Calculated properties

amorphous Zr73Si27 was studied in r²SCAN (remark: a learned potential made the glass), where its ρ equals 5.981 g/cm³, its mean coordination number ⟨r⟩ equals 12.0, its mean bond length equals 3.098 Å and its per-atom formation energy equals -0.440 eV atom⁻¹. Within r2SCAN+rVV10, a-Ge–Si–Te–S (20 at.% Ge, 12 at.% Si, 30 at.% Te and 38 at.% S) (remark: a learned potential made the glass) is found to have a ρ of 3.765 g/cm³, an elastic modulus (E) of 19.1 GPa, a mean coordination number ⟨r⟩ of 2.64, a mean bond length of 2.380 Å and a per-atom formation energy of -0.265 eV atom⁻¹. Within r²SCAN, Ti–Ca–W metallic glass (70 at.% Ti, 24 at.% Ca and 6 at.% W) (remark: a learned potential made the glass) is found to have a ρ of 3.945 g/cm³, a mean coordination number ⟨r⟩ of 11.9, a mean bond length of 3.116 Å and a per-atom formation energy of 0.270 eV atom⁻¹. Within r2SCAN+rVV10, a-Ti0.55Hf0.27Al0.18Ox (remark: a learned potential made the glass) is found to have a ρ of 5.504 g/cm³, an elastic modulus (E) of 136 GPa, a mean coordination of the cations of 5.69, a mean bond length of 1.976 Å and a per-atom formation energy of -3.40 eV atom⁻¹.